DFT results

| Formula | Space group | System | Method | Remark | Formation energy E_f [eV] |
|---|---|---|---|---|---|
| D019 TiAl3 | - | neutral vacancy on the Al sublattice (VAl), 48-atom supercell, Al-rich conditions | DFT-PBEsol | - | 1.30 |
| ordered Hf0.25Zr0.5Ti0.25N | I-4m2, No. 119 | neutral vacancy on the N sublattice (VN) (next to 1 Hf, 2 Ti and 3 Zr), 32-atom supercell, referenced to the pure elements | TM | doubtful: it includes the strain energy of another functional's geometry | 3.09 |
| ScPt2Zn | P63/mmc, No. 194 | neutral Sc self-interstitial (Sc(i)), 32-atom supercell, referenced to the pure elements | PET-MAD-S 1.6 (machine-learned potential) | - | -0.93 |
| Zr6FeAl2 | P-62m | neutral Fe-on-Zr antisite (13-fold site), 27-atom cell, from the pure elements | DFT-r2SCAN | doubtful: it includes the strain energy of another functional's geometry | 1.14 |
| Sc2CuGa2 | P4/mbm | neutral Cu vacancy, 30-atom cell, from the pure elements | SevenNet-l3i5 (machine-learned potential) | - | 1.26 |
| Ti5Pt3Ni2Ge5 | C2, No. 5 | neutral vacancy on the Ti sublattice (VTi) (site 2 of 3), 30-atom supercell, referenced to the pure elements | DFT-PBEsol | - | 4.13 |
| Pd12Ag3Cu | P4/mmm, No. 123 | neutral vacancy on the Pd sublattice (VPd) (site 2 of 5), 32-atom supercell, referenced to the pure elements | N12 | doubtful: it includes the strain energy of another functional's geometry | 1.45 |
| VW3N4 | Pmm2, No. 25 | neutral vacancy on the N sublattice (v(N)) (next to 2 V and 4 W), 32-atom supercell, referenced to the pure elements | r2SCAN+SOC | - | 0.93 |
| ordered Si0.5Ge0.3Sn0.2 | Imm2, No. 44 | neutral Ge-on-Sn antisite defect (GeSn) (next to 2 Ge and 2 Si), 30-atom supercell, referenced to the pure elements | r2SCAN-L | doubtful: it includes the strain energy of another functional's geometry | -0.29 |
| In5AlAs4Sb2 | P1, No. 1 | neutral interstitial Cu (Cu(i)), 24-atom supercell, referenced to the pure elements | mBEEF | doubtful: it includes the strain energy of another functional's geometry | 1.35 |
| EuAl2Ge2 | P-3m1, No. 164 | neutral Al-on-Eu antisite defect (AlEu), 30-atom supercell, referenced to the pure elements | DFT-HSE06 | doubtful: it includes the strain energy of another functional's geometry | 3.22 |
| Zr5GaSn2 | C2/c, No. 15 | neutral vacancy on the Zr sublattice (VZr) (15-fold site), 32-atom supercell, referenced to the pure elements | PET-OMat-S (machine-learned potential) | - | 2.30 |
| Al4N2PAs | P3m1, No. 156 | neutral vacancy on the N sublattice (VN) (site 2 of 2), 32-atom supercell, referenced to the pure elements | DFT-HSE06 | doubtful: it includes the strain energy of another functional's geometry | 3.72 |
| CuGa5O8 | F-43m, No. 216 | neutral interstitial H (H(i)), 28-atom supercell, referenced to the pure elements | DFT-PBEsol | - | 0.90 |
| In3Ga5P7As | Cm | neutral P vacancy (site 4 of 7), 32-atom cell, from the pure elements | MACE-MPA-0+D3(BJ) (machine-learned potential) | - | 2.53 |
| Pd9Al2Bi | P4/mmm, No. 123 | neutral vacancy on the Al sublattice (VAl), 48-atom supercell, referenced to the pure elements | DFT-PBEsol | - | 4.02 |